DFT results

1. film of cubic RuAl(100) on rhombohedral NaLuS$_2$(10$\bar{1}$4), lattice match 2: r2SCAN+rVV10 (remark: this method failed a lab check: work of separation) interface separation energy 2.04 J m-2
2. hexagonal LiO(0001)/trigonal SnS$_2$(0001) heterointerface, lattice match 2: r2SCAN+rVV10 with HSE06 band edges valence band lineup (LiO measured from SnS$_2$) 0.884 eV, conduction band lineup (LiO measured from SnS$_2$) 2.96 eV
3. a-B$_{0.9}$La$_{0.1}$O$_{1.5}$ gate dielectric on GaN: dielectric-dependent PBE0 (remark: a learned potential made the glass) theoretical E$_g$ of the dielectric 8.71 eV
4. film of hexagonal C(0001) on tetragonal GeO$_2$(110), lattice match 3: r2SCAN+rVV10 d$_{min}$ (film–substrate) 2.92 angstrom, interface dipole -1.59 eV
5. Pm-3m SrMnO3(100) on Fd-3m Si(100): r2SCAN+rVV10 interface separation energy 3.69 J m-2, d$_{min}$ (film–substrate) 1.67 angstrom, interface dipole 1.16 eV
6. hexagonal TaSi$_2$(0001)/trigonal HfSe$_2$(0001) Schottky contact: r2SCAN+rVV10 with HSE06 band edges (remark: this method failed a lab check: a barrier's change between two metals on one substrate) Schottky barrier Φ$_n$ 0.168 eV, Schottky barrier Φ$_p$ 0.831 eV
7. tetragonal Ba$_2$ZnN$_2$(001)/tetragonal BaTiO$_3$(100) heterointerface: r2SCAN+rVV10 with HSE06 band edges valence band lineup (Ba$_2$ZnN$_2$ measured from BaTiO$_3$) 1.07 eV, conduction band lineup (Ba$_2$ZnN$_2$ measured from BaTiO$_3$) -1.03 eV
8. film of trigonal CaMg$_2$Sb$_2$(0001) on tetragonal Ga$_2$AsP(100) [zincblende (110)]: r2SCAN+rVV10 interface separation energy 0.897 J m-2, d$_{min}$ (film–substrate) 2.48 angstrom, interface dipole -1.44 eV
9. film of cubic Li$_2$Se(111) on hexagonal MoTe$_2$(0001): r2SCAN+rVV10 interface separation energy 0.288 J m-2, d$_{min}$ (film–substrate) 3.17 angstrom, interface dipole -0.252 eV
10. CaF2-type CoSi$_2$: r²SCAN magnetization M 0.0 Bohr magnetons per atom
11. film of cubic LaSe(100) on cubic TiC(100): r2SCAN+rVV10 interface separation energy 1.43 J m-2, d$_{min}$ (film–substrate) 2.75 angstrom, contact potential difference (CPD) -2.28 eV
12. C2/m TaSb2(20-1) on Fdd2 Sr3P4(010): r2SCAN+rVV10 d$_{min}$ (film–substrate) 2.64 angstrom, interface dipole 1.73 eV
13. Pm-3m LaSn3(110) on Pm-3m NdHg(110): r2SCAN+rVV10 interface separation energy 1.76 J m-2, d$_{min}$ (film–substrate) 3.03 angstrom, contact potential difference (CPD) 0.797 eV
14. I4/mmm MoSi2(101) on P63/mmc Ti3Al(10-10): r2SCAN+rVV10 interface separation energy 4.02 J m-2, d$_{min}$ (film–substrate) 2.41 angstrom, contact potential difference (CPD) 1.55 eV
15. film of tetragonal V$_3$B$_2$(100) on orthorhombic SrH$_2$(100): r2SCAN+rVV10 (remark: this method failed a lab check: work of separation) interface separation energy 2.10 J m-2
16. hexagonal AuSn(10$\bar{1}$0)/tetragonal AgInSe$_2$(101) Schottky contact: r2SCAN+rVV10 with HSE06 band edges (remark: this method failed a lab check: a barrier's change between two metals on one substrate) Schottky barrier Φ$_n$ -0.0923 eV, Schottky barrier Φ$_p$ 0.975 eV
17. film of rhombohedral ZnSnF$_6$(01$\bar{1}$2) on tetragonal SnO$_2$(100), lattice match 2: r2SCAN+rVV10 interface separation energy 0.872 J m-2, d$_{min}$ (film–substrate) 2.02 angstrom, interface dipole 1.83 eV
18. Ruddlesden–Popper Ba$_3$Sn$_2$O$_7$: HSE06 with spin-orbit coupling where it matters, at 300 K m*$_{DOS}$,e (HSE06) 0.38 m_0
19. film of cubic PbTiO$_3$(100) on rhombohedral TlBiS$_2$(01$\bar{1}$2): r2SCAN+rVV10 interface separation energy 0.864 J m-2, d$_{min}$ (film–substrate) 2.47 angstrom, interface dipole -0.538 eV
20. spinel MgIn$_2$S$_4$(100)/cubic CsPbCl$_3$(100) heterointerface: r2SCAN+rVV10 with HSE06 band edges valence band lineup (MgIn$_2$S$_4$ measured from CsPbCl$_3$) -1.91 eV, conduction band lineup (MgIn$_2$S$_4$ measured from CsPbCl$_3$) -0.739 eV
21. fcc Au(110)/tetragonal CdAs$_2$(110) Schottky contact: r2SCAN+rVV10 with HSE06 band edges (remark: this method failed a lab check: a barrier's change between two metals on one substrate) Schottky barrier Φ$_n$ 0.287 eV, Schottky barrier Φ$_p$ 0.622 eV
22. interface of ZnSe with Ge, pseudomorphic on Ge(110): HSE06 + SOC valence band lineup (ZnSe measured from Ge) -1.55 eV, theoretical band gap of ZnSe 2.32 eV, theoretical band gap of Ge 0.716 eV [observed: the interface of Ge with ZnSe: valence band offset = 1.4 eV (Ge's edge is the higher, Ge overlayer on f substrate, photoemission)]
23. film of tetragonal AlInAs$_2$(112) [zincblende (110)] on cubic BaTe(100): r2SCAN+rVV10 interface separation energy 0.361 J m-2, d$_{min}$ (film–substrate) 3.00 angstrom, interface dipole 0.953 eV
24. film of AgTi on a-ZrO$_2$: r²SCAN (remark: a learned potential made the glass) Φ$_m$ of the separated electrode 3.68 eV, work per unit area to separate the interface without relaxation 2.62 J m-2
25. P3m1 CuScS2(11-20) on Fm-3m MgO(100): r2SCAN+rVV10 interface separation energy 0.557 J m-2, d$_{min}$ (film–substrate) 2.07 angstrom, interface dipole 1.07 eV
26. R-3m Bi2Se3(0001) on P63mc CdSe(10-10): r2SCAN+rVV10 interface separation energy 0.336 J m-2, d$_{min}$ (film–substrate) 2.95 angstrom, interface dipole -0.514 eV
27. film of hexagonal Co(0001) on hexagonal MoTe$_2$(0001): r2SCAN+rVV10 (remark: this method failed a lab check: work of separation) interface separation energy 1.19 J m-2
28. AgNbO3/PbTiO3 on AgNbO3(001): a dielectric-dependent hybrid + SOC (remark: this method failed a lab check: barrier for electrons) conduction band lineup (PbTiO$_3$ measured from AgNbO$_3$) 0.454 eV
29. Fm-3m Tl2PtCl6(110) on F-43m SiGe(110): r2SCAN+rVV10 with HSE06 band edges valence band lineup (Tl$_2$PtCl$_6$ measured from SiGe) -1.88 eV, conduction band lineup (Tl$_2$PtCl$_6$ measured from SiGe) -0.325 eV
30. antifluorite Mg$_2$Si(110)/tetragonal CuAlS$_2$(110) heterointerface, lattice match 2: r2SCAN+rVV10 with HSE06 band edges valence band lineup (Mg$_2$Si measured from CuAlS$_2$) 0.945 eV, conduction band lineup (Mg$_2$Si measured from CuAlS$_2$) -1.65 eV
31. interface of In$_{0.1875}$Al$_{0.4375}$Ga$_{0.375}$As$_{0.8125}$P$_{0.1875}$ with Ga$_{0.9375}$In$_{0.0625}$As, pseudomorphic on In$_{0.375}$Al$_{0.625}$As(001): HSE06 + SOC conduction band lineup (Ga0.9375In0.0625As measured from In0.1875Al0.4375Ga0.375As0.8125P0.1875) -0.428 eV, valence band lineup (In0.1875Al0.4375Ga0.375As0.8125P0.1875 measured from Ga0.9375In0.0625As) -0.336 eV, theoretical band gap of In$_{0.1875}$Al$_{0.4375}$Ga$_{0.375}$As$_{0.8125}$P$_{0.1875}$ 1.58 eV, theoretical band gap of Ga0.9375In0.0625As 0.811 eV
32. monolayer Bi$_2$Te$_3$/PtTe interface: r2SCAN+rVV10 with HSE06 band edges (remark: this method failed a lab check: a barrier's change between two contacts, against spectra) Schottky barrier Φ$_p$ 0.932 eV